1. monoclinic HfO2 (P21/c), La on Hf's site next to Zr on Hf's site, charge 0, spin 1/2, about C1 symmetry, nucleus: Hf with 7 O at 2.02 to 2.29 Å, 3.89 Å from the atom with the most spin: DFT-HSE06 (remark: the isotropic part lacks core polarization) principal component of A(¹⁷⁷Hf) with the smallest absolute value 0.60 MHz, ¹⁷⁷Hf principal hyperfine coupling constant (middle by magnitude) 0.73 MHz, principal component of A(¹⁷⁷Hf) with the largest absolute value 10.3 MHz
2. reaction Rh(hfac)(CO)2* → Rh(CF3C(O)CC(CF3)O)(CO)2* + H* on Rh(100), hfac: hexafluoroacetylacetonate: RPBE//rev-vdW-DF2 (remark: this method puts whole depositions too far uphill) energy of reaction with all species adsorbed separately 0.28 eV
3. otherwise H-covered Ge(110), reaction Si2Cl6(g) → Si2Cl5* + Cl* (dissociative adsorption) at two bonded surface atoms (bare Ge and bare Ge), 1.36 nm² cell: rev-vdW-DF2//r2SCAN+rVV10 (remark: r2SCAN+rVV10 missed its lab check on barriers) activation barrier from the adsorbed state 0.57 eV, saddle-point energy relative to the separated reactants 0.15 eV, activation energy of the reverse reaction 1.28 eV, effective energy barrier (largest climb from any state to any later state on the path) 0.57 eV
4. SiH3SiHSiH3 adsorbed on Si-terminated tetragonal MoSi2(112) precovered with 1.8 C6H6 per nm², 1.65 nm² cell: RPBE//rev-vdW-DF2 (remark: the same calculation in rev-vdW-DF2 missed its lab check on clean surfaces; the clean surface's cell may differ in width) ΔE_ads relative to the clean surface (positive = weaker adsorption) 0.56 eV
5. precursor complex in the gas-phase ligand metathesis of RhCl(PF3)2 with SiH2I2 giving RhI(PF3)2 and SiH2ClI, multiplicity: singlet: ωB97X-D3(BJ) d(Rh–Cl) for the bond broken by the reaction 2.34 Å, MBO(Rh–Cl) for the bond broken during the reaction 0.65, d(Si–I) for the bond broken by the reaction 2.47 Å, MBO(Si–I) for the bond broken during the reaction 0.97, Rh–I distance (bond formed in the reaction) 2.65 Å, MBO of the Rh–I bond that forms in the reaction 0.56
6. amorphous ternary oxide containing indium and zinc in a mole ratio of 1 to 5, O atom (bonded to 1 In and 3 Zn; 2.97 Å from the defect) at an O vacancy holding one H (charge +1; as H on metal; the missing O was bonded to 2 In and 2 Zn; nearest metals Zn at 2.0 Å, Zn at 2.0 Å, In at 2.2 Å, In at 2.9 Å and Zn at 3.2 Å): DFT-r2SCAN (remark: not checked against measurements; a learned potential made the glass; without the cell's charged background, about 0.2 eV higher per unit of positive charge; with the core hole its sign may differ) initial-state O 1s core-level binding energy shift relative to the O average in the defect-free film 0.60 eV, O 1s BE shift (initial state only, same atom, defective minus pristine) 0.03 eV
7. magnesium aluminate spinel, beryllium on the magnesium site (Be(Mg)): DFT-r2SCAN beryllium Bader net charge at a total defect charge of 0 1.78 e
8. zircon-type ZrSiO4, vacancy–vacancy complex (V(O)–V(O)), charge -1, spin 1/2, about C2 symmetry, nucleus: O with 1 Si at 1.62 Å and 2 Zr at 2.12 to 2.32 Å, 2.32 Å from the atom with the most spin, mean of 2 alike: DFT-HSE06 (remark: this charge is never the stable one) ¹⁷O A-tensor eigenvalue of smallest magnitude -0.08 MHz, oxygen-17 hyperfine interaction tensor eigenvalue with the middle absolute value -0.39 MHz, ¹⁷O HFC principal value A_ii (greatest in magnitude) -4.40 MHz, A_iso^core(¹⁷O) 0.52 MHz
9. Al–ligand bond cleavage on Al-terminated Ni2Al3(10-11) (Al(CH3CH(CH2)CH3)Cl* → AlCl* + CH3CH(CH2)CH3*): harmonic transition-state theory on r2SCAN+rVV10//rev-vdW-DF2 (remark: the same calculation in rev-vdW-DF2 missed its lab check on barriers; the barrier may be too low, as DFT didn't follow the whole path) log10(k_f/s⁻¹) at 200 °C 8.0, log10(k_f/s⁻¹) at 300 °C 8.8, log10(k_f/s⁻¹) at 400 °C 9.3, common logarithm of the rate constant of the back reaction in s⁻¹ per site, at 300 °C and unit coverages 5.2
10. amorphous ternary oxide containing indium and zinc in a mole ratio of 1 to 3, O atom (bonded to 1 In and 3 Zn; 1.96 Å from the defect) at two interstitial H from a split H2 (charge 0; as one H on metal and a hydroxyl; the metals nearest to either H are Zn at 1.6 Å, Zn at 1.7 Å, Zn at 2.5 Å, Zn at 2.5 Å and In at 2.7 Å): HSE06 on r2SCAN geometries (remark: such values missed their lab check; a learned potential made the glass; includes a lasting rearrangement of the glass) ¹⁷O quadrupolar coupling constant C_Q 4.85 MHz
11. Ru (P63/mmc), randomly placed Hf atoms on Ru sites, 12.0 per 100 lattice sites, atoms at rest, averaged over directions: r2SCAN + Kubo-Greenwood on PBEsol geometries residual electrical resistivity 54.1 uOhm cm, ρ_res/c (c = defect concentration) 4.5 μΩ cm per % of sites
12. Ga7AlAs8 (F-43m), Mo on Al's site, an ordered alloy, with the pure elements as reservoirs: DFT-HSE06 (remark: a hybrid suits this metal reservoir poorly; not checked against measurements) midgap formation energy 3.04 eV, defect charge state q (E_F at midgap) 1 e, formation energy (charge +1, Fermi level at VBM) 2.30 eV, formation energy (charge 0, Fermi level at VBM) 3.25 eV, formation energy (charge -1, Fermi level at VBM) 4.43 eV
13. a C dangling bond (backed by three Si) with added Br near the interface of SiO2 on the polar faces of 4H-SiC, 1.0 Å into the 4H-SiC from interface 2, the C face, (000-1), of 4H-SiC against SiO2: HISS (remark: one site in one model; the site was built around H, so may be tight; a lower structure may be missing; not checked against measurements) ΔE_pass (molecular Br2 reference, E_F at 4H-SiC midgap, negative if exothermic) 0.54 eV, passivation ΔE (exothermic negative) for reaction with HBr giving off 1/2 H2, Fermi level at gap center of 4H-SiC 1.10 eV
14. α-cristobalite SiO2(101) slab bearing 4.9 single silanols (≡Si-OH) per square nanometer of surface, band of the O-H stretch of weakly hydrogen-bonded OH bonded to Hf and Si (one mode per cell) at the reacting site after the step Al-O-H* + HfCl4 → Al-O-HfCl3* + HCl (earlier: AlMe3 monomer binds at O-H and loses Me as CH4, then H2O replaces the grafted group's Me with OH, releasing CH4 (twice)), 1.6 nm² per periodic cell: DFT-PBEsol (remark: not checked against measurements; the product may have lower forms) out-of-plane IR intensity per cell 0.7 km/mol
15. Si nitride Si-N scission by NH3 (Si(NHSiH3)3-NH2 cluster, aqueous phase), with 3 extra explicit water molecules and 1 M etchant, via an associative route: ωB97M-V/SMD//B3LYP-D4 (remark: this method missed its lab check; ωB97M-V's Si-N barriers are far below those from measured etch rates) Gibbs free energy of activation ΔG‡ at 25 °C for the greatest climb from the reactants or any previously reached minimum 73.1 kJ mol⁻¹, log10 of the pseudo-first-order Eyring rate constant per bond in s⁻¹ at 25 °C and 1 mol/L etchant 0.0, log10 k_Eyring (second order, per bond, k in L mol⁻¹ s⁻¹, dilute limit, 25 °C) 0.0
16. 4H-silicon carbide, vacancy–oxygen complex (V(Si)–O(i)), at a hexagonal (h) Si lattice site, total spin moment 0 μB in the 0 charge state and 1 μB in the -1 charge state: DD-r2SCAN (remark: the same atoms are lower as another defect; the spin is unsure; may be a broken-symmetry spin state; other motions may carry the capture; such barriers missed their lab check, and real ones can be far lower) activation barrier for capture of an electron at charge 0, Marcus model 0.31 eV